First-principles data

crystal	space group	system	experiment	functional	remark	result
Hf2SnPtTe8	P3m1	-	-	r²SCAN+rVV10	-	density 7.836 g/cc; nearest-neighbor distance averaged over all atoms 2.852 Å; lattice parameter along the a axis 4.036 Å; unit cell dimension c 25.41 Å; average Te-site bond length (3 nearest neighbors) 2.854 Å
zinc-blende InP	F4̄3m	-	thermal conductivity = 0.68 W/(cm K) (300 K, n-type)	PET-OMAD-S (machine-learned potential)	-	isotropic average of the lattice thermal conductivity tensor at 300 K 60.96 W m⁻¹ K⁻¹; average κ_L at 300 K (isotopically pure) 61.58 W m⁻¹ K⁻¹
ZnY2	P4/mmm	-	-	DFT-PBEsol	-	electron-phonon resistivity at 300 K 82.8 μΩ-cm
Ag-Al compound Ag₄Al₃	Immm	-2% biaxial strain in the (001) plane	-	vdW-DF-cx	-	calculated band gap 0.00 eV
K₄SeSO₆	P3m1	-	-	r²SCAN+D3(BJ)	-	calculated band gap 4.79 eV
Pt-Ag-Au compound Pt₂AgAu₅	I4/mmm	-	-	DFT-PBEsol	-	electronic DOS in a window of about ±0.4 eV centered on the Fermi energy 0.445 states/eV per atom
Mg-Li-Ag compound Mg₂LiAg	Fm3̄m	on the lattice of Mg2PtAg	-	DFT-r2SCAN	-	electron-phonon interaction constant lambda 0.222; electron mean free path at 300 K 24.82 nm
yttrium cobalt phosphide YCo₂P₂	I4/mmm	-	-	DFT-r2SCAN	-	density 6.489 g/cc; nearest-neighbor distance averaged over all atoms 2.373 Å; lattice parameter along the a axis 3.836 Å; unit cell dimension c 9.344 Å; average Co-site bond length (4 nearest neighbors) 2.224 Å
tungsten zirconium germanide WZrGe₂	P6̄m2	on the lattice of WTiGe2	-	r²SCAN+SOC	-	average band velocity magnitude at E_F 4.070 10⁵ m/s
pyrochlore Ca₂Ta₂O₇	-	-4.5% uniaxial strain along [111]	-	B3LYP+SOC	-	calculated lowest direct bandgap 3.920 eV; energy relative to the unstrained structure 24.19 meV atom⁻¹; stress along the uniaxial loading direction (positive for tension) -13.04 GPa
lutetium copper oxide LuCuO₂	R3̄m	-	-	DFT (LDA)	without LO-TO splitting	ω_max(Γ) 710 cm^-1
LiYC	F-43m	-	-	PET-OMAD-S+D3(BJ) (machine-learned potential)	-	bulk elastic modulus 91 GPa
SrTiPt2Ga	I-4m2	-0.5% biaxial strain in the (001) plane	-	DFT-HSE06	without LO-TO splitting	ω_max(Γ) 240 cm^-1
ordered AlP₀.₂₅As₀.₂₅Sb₀.₅	Amm2	-	-	r²SCAN+D4	-	V/N 25.1 Å³ per atom
W₂TiS₅Te	Cm	-	-	B3LYP+SOC	-	calculated lowest direct bandgap 1.044 eV
Li₂AgAsS₄	I4̄2m	-	-	PET-OMat-S (machine-learned potential)	-	elastic modulus C44 16.41 GPa; Poisson's ratio (Hill) 0.321; longitudinal wave speed c_L in a polycrystal 4.203 km s⁻¹; polycrystalline shear wave velocity 2.158 km s⁻¹; elastic Debye temperature θ_D 259.4 K